According to PBEsol, Li5HCl4 in #139 (under uniaxial strain of +2% in the [110] direction, other dimensions fixed) has an energy relative to the unstrained cell of 0.888 meV/atom and a uniaxial stress, positive in tension of 1.146 GPa. According to r2SCAN, anti-CdI2-type CW2 has a bulk modulus of 331 GPa. According to MACE-MPA-0 (machine-learned potential), Pd7In in #139 (under uniaxial strain of -4.5% in the [001] direction) has a volume of 16.0 Å³/atom. According to LDA, TlAlPo2 in #140 ((001) biaxial strain, ε = +3%) (remark: doubtful: the gap is so narrow that the bands may be crossed or inverted) has a theoretical smallest direct gap of 0.135 eV.